DFT results

GaSiO2 (P-6m2) by r2SCAN meta-GGA -> net magnetization 0.00 Bohr magnetons per atom
Mn3GeC (No. 140) by r2SCAN meta-GGA -> largest atomic magnetic moment 3.00 μ_B, saturation magnetisation μ_0M_s 0.21 T, magnitude of the spin polarisation of the Fermi-level density of states 30 %, magnetic energy difference ΔE = E_other − EFM (lowest-energy other order) -64 meV per magnetic atom
BaNb2Co2As4 (No. 38) by r2SCAN meta-GGA (remark: the magnetic order is undecided) -> largest atomic magnetic moment 1.30 μ_B, saturation magnetisation μ_0M_s 0.00 T, magnitude of the spin polarisation of the Fermi-level density of states 0.00 %, magnetic energy difference ΔE = E_other − EFM (lowest-energy other order) -1 meV per magnetic atom
CaCu3GeTc3O12 (No. 148) by r²SCAN+U -> shear modulus G 106 GPa, E-modulus 275 GPa
Mn3O4 (No. 141) by r²SCAN+U -> net moment per magnetic atom from an unconstrained noncollinear calculation 0.00 μ_B
Mg2V3O8 (P63mc) by r²SCAN+U -> energy gain ΔE of the spin-spiral (SS) state vs. the lowest collinear state 0.0 meV per magnetic atom, spin-spiral turn angle between the closest neighbors that turn, measured from collinear alignment 0.00 deg, magnitude of the spin-spiral wave vector q 0 ° per nm
Sr4Ca4Ti3Ge5O24(100) surface (No. 88) by r2SCAN meta-GGA (remark: may be polar) -> specific surface energy 1.32 J m-2
RuIr3 (Pm-3m) by r2SCAN meta-GGA -> atomic volume 14.0 Å³/atom
Ca3RhBi3 (No. 11) by r2SCAN meta-GGA -> formation energy from the elements -0.79 eV/atom
Cu2ThO4 (No. 88) by r2SCAN meta-GGA -> largest atomic magnetic moment 0.60 μ_B, saturation magnetisation μ_0M_s 0.00 T, magnetic energy difference ΔE = E_other − EFM (lowest-energy other order) -14 meV per magnetic atom
Mg5SiP2 (No. 12) by r²SCAN+rVV10 -> density ρ 2.04 g/cm³, energy relative to competing phases 39 meV per atom, energy of cohesion 3.17 eV/atom
Co2N (No. 65), j: 0.44, double counting: fixed, bands: pbesol, kelvin: 600 by PBEsol+DMFT at 600 K with J = 0.44 eV and a fixed double counting, paramagnetic -> DMFT bandgap Eg in the PM phase 0.0 eV, DMFT mass renormalization 1.95, electronic specific heat coefficient γ per formula unit from dynamical mean-field theory 27.6 mJ/(mol K²), largest screened local moment along one axis from paramagnetic DMFT 0.53 μ_B, largest single-axis instantaneous local moment from dynamical mean-field theory 1.47 μ_B
BaYNiO4 (No. 12) by r²SCAN+U (remark: the magnetic order is undecided) -> net magnetization 0.14 Bohr magnetons per atom
CuPdCl4 (No. 14) by r²SCAN+rVV10 -> atomic volume 21.2 Å³/atom
CrTh2N3(110) surface (No. 71) by r2SCAN meta-GGA -> specific surface energy 1.53 J m-2
ReTeS (No. 216) by r²SCAN+rVV10 -> shear modulus G 51 GPa, E-modulus 128 GPa
Nb6Mn6BeGe5 (No. 189) by r²SCAN+rVV10 (remark: the magnetic order is undecided) -> magnetic energy difference ΔE = E_other − EFM (lowest-energy other order) -3 meV per magnetic atom
CaB2H8 (No. 68) by HSE06 hybrid DFT -> calculated Eg (direct) 1.00 eV
CsCuTeS3 (No. 198) by r²SCAN+rVV10 -> formation energy from the elements -0.51 eV/atom
Bi2IrSe5 (No. 12) by r²SCAN+rVV10 -> atomic volume 25.6 Å³/atom
Y3CuAs2O2 (Pnma) by r²SCAN+rVV10 -> atomic volume 18.2 Å³/atom
AgGeBr3 (No. 1) by AFQMC on cohesion (against r²SCAN+rVV10) -> cohesive energy correction ΔE_coh from AFQMC -0.07 eV/atom
Y3RuSb6 (P21/c) by r²SCAN+rVV10 -> atomic volume 26.9 Å³/atom
Ir2O3 (No. 167) by r2SCAN meta-GGA -> calculated Eg (direct) 1.46 eV
Fe2Be17 (No. 166) by r2SCAN meta-GGA -> bulk modulus K 128 GPa
BiScTe3 (R-3m) by r²SCAN+rVV10 -> density ρ 6.45 g/cm³, energy relative to competing phases 39 meV per atom, energy of cohesion 3.67 eV/atom
AuRuO3 (No. 12) by r2SCAN meta-GGA -> net magnetization 0.00 Bohr magnetons per atom
Sr2MoO5 (No. 19) by r²SCAN+rVV10 -> atomic volume 14.9 Å³/atom
B8 MnO by r²SCAN+rVV10 -> calculated Eg 1.78 eV [observed: MnO (Fm-3m): band gap 3.6 eV (298 K)]
Ca3Ag4Si3 (No. 38) by r2SCAN meta-GGA -> atomic volume 20.4 Å³/atom
Cr6PdGa4 (P4/mmm), (001) surface by r2SCAN meta-GGA -> specific surface energy 1.16 J m-2
Ruddlesden–Popper Sr2FeO3F by r²SCAN+U -> formation energy from the elements -2.91 eV/atom